Calculated properties

We ran r²SCAN+rVV10 on C₉H₁₀N₄O in P-1 and found that its electrons per atom (filled shells, N 2p) is 3.8 and its band centre from the valence band top (filled shells, N 2p) is -4.92 eV.

We ran r²SCAN on Au₂Zn₅ in C2/c and found that its electrons per atom (filled shells, Au 5d) is 9.8, its band centre from the Fermi level (filled shells, Au 5d) is -5.30 eV, its electrons per atom (filled shells, Zn 3d) is 10 and its band centre from the Fermi level (filled shells, Zn 3d) is -7.70 eV.

When Hf₆PdSb₂ in P-62m is calculated with r²SCAN, the electrons per atom (filled shells, Hf 5d) is 3.1, the band centre from the Fermi level (filled shells, Hf 5d) is -2.02 eV, the electrons per atom (filled shells, Pd 4d) is 9.0, the band centre from the Fermi level (filled shells, Pd 4d) is -4.55 eV, the electrons per atom (filled shells, Sb 5s) is 1.4 and the band centre from the Fermi level (filled shells, Sb 5s) is -10.63 eV.

We ran r²SCAN on ThTiPt₄Al₂ in R-3m and found that its electrons per atom (filled shells, Pt 5d) is 8.9, its band centre from the Fermi level (filled shells, Pt 5d) is -4.27 eV, its electrons per atom (filled shells, Al 3p) is 2.3 and its band centre from the Fermi level (filled shells, Al 3p) is -4.09 eV.

When CuZn₃InS₅ in P1 is calculated with r²SCAN, the electrons per atom (filled shells, Cu 3d) is 9.8, the band centre from the valence band top (filled shells, Cu 3d) is -1.21 eV, the electrons per atom (filled shells, Zn 3d) is 10, the band centre from the valence band top (filled shells, Zn 3d) is -7.01 eV, the electrons per atom (filled shells, In 5s) is 1.0 and the band centre from the valence band top (filled shells, In 5s) is -7.39 eV.

We ran r²SCAN on Ni₂AuZn₄ in I4/mmm and found that its electrons per atom (filled shells, Ni 3d) is 9.1, its band centre from the Fermi level (filled shells, Ni 3d) is -1.70 eV, its electrons per atom (filled shells, Au 5d) is 9.8, its band centre from the Fermi level (filled shells, Au 5d) is -5.84 eV, its electrons per atom (filled shells, Zn 3d) is 10 and its band centre from the Fermi level (filled shells, Zn 3d) is -7.56 eV.

We ran r²SCAN on NaGd2F7 in R-3m and found that its electrons per atom (filled shells, Gd 5d) is 0.9, its band centre from the valence band top (filled shells, Gd 5d) is -2.70 eV, its electrons per atom (filled shells, Gd 4f) is 7.1, its band centre from the valence band top (filled shells, Gd 4f) is -1.06 eV, its electrons per atom (filled shells, F 2p) is 5.6 and its band centre from the valence band top (filled shells, F 2p) is -1.80 eV.

When perovskite FeTiO₃ is calculated with r²SCAN+U, the electrons per atom (filled shells, Fe 3d) is 6.2, the band centre from the valence band top (filled shells, Fe 3d) is -3.48 eV, the electrons per atom (filled shells, Ti 3d) is 1.9, the band centre from the valence band top (filled shells, Ti 3d) is -4.76 eV, the electrons per atom (filled shells, O 2p) is 5.0 and the band centre from the valence band top (filled shells, O 2p) is -3.98 eV.

We ran r²SCAN on HfNi6Al in P4/mmm and found that its electrons per atom (filled shells, Hf 5d) is 3.3, its band centre from the Fermi level (filled shells, Hf 5d) is -3.18 eV, its electrons per atom (filled shells, Ni 3d) is 8.9, its band centre from the Fermi level (filled shells, Ni 3d) is -1.97 eV, its electrons per atom (filled shells, Al 3p) is 2.5 and its band centre from the Fermi level (filled shells, Al 3p) is -4.28 eV.

When AlSnBrCl₄ in C2/m is calculated with r²SCAN+rVV10, the electrons per atom (filled shells, Cl 3p) is 5.5 and the band centre from the valence band top (filled shells, Cl 3p) is -2.62 eV.

When epsilon-In₂S₃ is calculated with r²SCAN, the electrons per atom (filled shells, In 5s) is 0.9, the band centre from the valence band top (filled shells, In 5s) is -5.69 eV, the electrons per atom (filled shells, In 5p) is 1.5, the electrons per atom (filled shells, S 3p) is 4.7 and the band centre from the valence band top (filled shells, S 3p) is -1.99 eV.

When RbZn₂(BO₃)Cl₂ in R32 is calculated with r²SCAN, the electrons per atom (filled shells, O 2p) is 5.2, the band centre from the valence band top (filled shells, O 2p) is -3.03 eV, the electrons per atom (filled shells, Cl 3p) is 5.7 and the band centre from the valence band top (filled shells, Cl 3p) is -1.33 eV.

We ran r²SCAN on Hf₄IrCu in P4/mmm and found that its electrons per atom (filled shells, Hf 5d) is 3.1, its band centre from the Fermi level (filled shells, Hf 5d) is -1.95 eV, its electrons per atom (filled shells, Ir 5d) is 8.0, its band centre from the Fermi level (filled shells, Ir 5d) is -3.50 eV, its electrons per atom (filled shells, Cu 3d) is 9.7 and its band centre from the Fermi level (filled shells, Cu 3d) is -3.43 eV.

When Ti₂Fe₂Co₂GaAl in P-4m2 is calculated with r²SCAN, the electrons per atom (filled shells, Ti 3d) is 2.9, the band centre from the valence band top (filled shells, Ti 3d) is -2.47 eV, the electrons per atom (filled shells, Fe 3d) is 7.1, the band centre from the valence band top (filled shells, Fe 3d) is -1.66 eV, the electrons per atom (filled shells, Co 3d) is 7.9 and the band centre from the valence band top (filled shells, Co 3d) is -2.16 eV.

When Sc₃Co₂ZnIn₃ in P-6 is calculated with r²SCAN, the electrons per atom (filled shells, In 5s) is 1.2, the band centre from the Fermi level (filled shells, In 5s) is -5.96 eV, the electrons per atom (filled shells, In 5p) is 2.6 and the band centre from the Fermi level (filled shells, In 5p) is -2.62 eV.

We ran r²SCAN+rVV10 on Ca₅Sn₂Bi₂ in Cmce and found that its electrons per atom (filled shells, Bi 6p) is 4.8 and its band centre from the Fermi level (filled shells, Bi 6p) is -1.54 eV.

We ran r²SCAN on PrCoGe₂ in Cmcm and found that its electrons per atom (filled shells, Pr 5d) is 2.3, its band centre from the Fermi level (filled shells, Pr 5d) is -2.61 eV, its electrons per atom (filled shells, Co 3d) is 8.0, its band centre from the Fermi level (filled shells, Co 3d) is -1.61 eV, its electrons per atom (filled shells, Ge 4s) is 1.4 and its band centre from the Fermi level (filled shells, Ge 4s) is -8.85 eV.

When TlSc(SO4)2 in P-3m1 is calculated with r²SCAN, the electrons per atom (filled shells, S 3p) is 1.2, the band centre from the valence band top (filled shells, S 3p) is -6.08 eV, the electrons per atom (filled shells, O 2p) is 4.9 and the band centre from the valence band top (filled shells, O 2p) is -2.76 eV.

When Y2NiCu3Ge4 in P-4m2 is calculated with r²SCAN, the electrons per atom (filled shells, Y 4d) is 2.2, the band centre from the Fermi level (filled shells, Y 4d) is -2.76 eV, the electrons per atom (filled shells, Ni 3d) is 8.9, the band centre from the Fermi level (filled shells, Ni 3d) is -1.86 eV, the electrons per atom (filled shells, Cu 3d) is 9.7 and the band centre from the Fermi level (filled shells, Cu 3d) is -3.83 eV.

We ran r²SCAN+rVV10 on C₃₂H₂₆N₂ in P-1 and found that its electrons per atom (filled shells, C 2p) is 2.9, its band centre from the valence band top (filled shells, C 2p) is -4.65 eV, its electrons per atom (filled shells, H 1s) is 0.7, its band centre from the valence band top (filled shells, H 1s) is -5.74 eV, its electrons per atom (filled shells, N 2p) is 3.4 and its band centre from the valence band top (filled shells, N 2p) is -3.68 eV.

When CuAg₅ in Cm is calculated with r²SCAN, the electrons per atom (filled shells, Cu 3d) is 9.8, the band centre from the Fermi level (filled shells, Cu 3d) is -2.39 eV, the electrons per atom (filled shells, Ag 4d) is 9.9 and the band centre from the Fermi level (filled shells, Ag 4d) is -4.84 eV.

When ZrCuAu₂Zn₂ in P-3m1 is calculated with r²SCAN, the electrons per atom (filled shells, Zn 3d) is 10 and the band centre from the Fermi level (filled shells, Zn 3d) is -7.57 eV.

We ran r²SCAN+U on BaNbV2O8 in P-3m1 and found that its electrons per atom (filled shells, Ba 5p) is 5.9, its band centre from the Fermi level (filled shells, Ba 5p) is -13.55 eV, its electrons per atom (filled shells, Nb 4d) is 2.6, its band centre from the Fermi level (filled shells, Nb 4d) is -6.34 eV, its electrons per atom (filled shells, V 3d) is 3.0 and its band centre from the Fermi level (filled shells, V 3d) is -5.81 eV.

When Ba2CdBiP in P21/m is calculated with r²SCAN+rVV10, the electrons per atom (filled shells, Bi 6p) is 4.7, the band centre from the valence band top (filled shells, Bi 6p) is -1.63 eV, the electrons per atom (filled shells, P 3p) is 4.9 and the band centre from the valence band top (filled shells, P 3p) is -1.53 eV.

We ran r²SCAN on Ti₃IrC in Imma and found that its electrons per atom (filled shells, Ti 3d) is 2.8, its band centre from the Fermi level (filled shells, Ti 3d) is -2.16 eV, its electrons per atom (filled shells, Ir 5d) is 7.9, its band centre from the Fermi level (filled shells, Ir 5d) is -2.87 eV, its electrons per atom (filled shells, C 2p) is 3.5 and its band centre from the Fermi level (filled shells, C 2p) is -3.35 eV.

We ran r²SCAN+U on Na₂InPuI₆ in R3 and found that its electrons per atom (filled shells, In 5s) is 1.9, its band centre from the valence band top (filled shells, In 5s) is -2.64 eV, its electrons per atom (filled shells, In 5p) is 0.9, its electrons per atom (filled shells, Pu 6d) is 2.0, its electrons per atom (filled shells, Pu 5f) is 5.3 and its band centre from the valence band top (filled shells, Pu 5f) is -1.31 eV.

We ran r²SCAN on KSmP₄O₁₂ in C2/c and found that its electrons per atom (filled shells, K 3p) is 6.0, its band centre from the valence band top (filled shells, K 3p) is -11.10 eV, its electrons per atom (filled shells, Sm 5d) is 1.1, its band centre from the valence band top (filled shells, Sm 5d) is -3.61 eV, its electrons per atom (filled shells, P 3p) is 1.1 and its band centre from the valence band top (filled shells, P 3p) is -5.73 eV.

We ran r²SCAN on SrRh4Sb2 in P42/mnm and found that its electrons per atom (filled shells, Rh 4d) is 8.4, its band centre from the Fermi level (filled shells, Rh 4d) is -2.54 eV, its electrons per atom (filled shells, Sb 5s) is 1.5, its band centre from the Fermi level (filled shells, Sb 5s) is -10.49 eV, its electrons per atom (filled shells, Sb 5p) is 3.4 and its band centre from the Fermi level (filled shells, Sb 5p) is -4.07 eV.

When YHfAl₄ in F-43m is calculated with r²SCAN, the electrons per atom (filled shells, Y 4d) is 2.3, the band centre from the Fermi level (filled shells, Y 4d) is -2.12 eV, the electrons per atom (filled shells, Hf 5d) is 3.1, the band centre from the Fermi level (filled shells, Hf 5d) is -1.73 eV, the electrons per atom (filled shells, Al 3p) is 2.3 and the band centre from the Fermi level (filled shells, Al 3p) is -3.54 eV.

We ran r²SCAN+rVV10 on Rb₂AgCl₇ in C2/m and found that its electrons per atom (filled shells, Rb 4p) is 6.0, its band centre from the valence band top (filled shells, Rb 4p) is -8.83 eV, its electrons per atom (filled shells, Ag 4d) is 9.3, its band centre from the valence band top (filled shells, Ag 4d) is -4.18 eV, its electrons per atom (filled shells, Cl 3p) is 5.4 and its band centre from the valence band top (filled shells, Cl 3p) is -1.74 eV.

We ran r²SCAN on TiV₂Au in P4₂/mmc and found that its electrons per atom (filled shells, Ti 3d) is 3.0, its band centre from the Fermi level (filled shells, Ti 3d) is -1.46 eV, its electrons per atom (filled shells, V 3d) is 4.0, its band centre from the Fermi level (filled shells, V 3d) is -1.35 eV, its electrons per atom (filled shells, Au 5d) is 9.4 and its band centre from the Fermi level (filled shells, Au 5d) is -5.74 eV.

We ran r²SCAN+rVV10 on C₁₁H₁₄O₈ in P2₁ and found that its electrons per atom (filled shells, C 2p) is 2.5, its band centre from the valence band top (filled shells, C 2p) is -4.98 eV, its electrons per atom (filled shells, H 1s) is 0.7, its band centre from the valence band top (filled shells, H 1s) is -4.66 eV, its electrons per atom (filled shells, O 2p) is 4.4 and its band centre from the valence band top (filled shells, O 2p) is -3.64 eV.